First-principles data

## monoclinic HfO2 (P21/c), Ba–Sc defect pair (Ba_Hf–Sc_Hf)
HSE06 results
Eb (energy released on pairing) for Fermi level in the middle of the gap: -0.21 eV
Eb (energy released on pairing) for Fermi level at the conduction band minimum: -0.21 eV

## monoclinic ZrO2 (P21/c), Hf on Zr's site next to Y on Zr's site
PBE0 results
Eb (energy released on pairing) for Hf_Zr^{0} + Y_Zr^{0} -> (Hf_Zr-Y_Zr)^{0}: 0.01 eV
Eb (energy released on pairing) for Hf_Zr^{0} + Y_Zr^{-} -> (Hf_Zr-Y_Zr)^{-}: 0.01 eV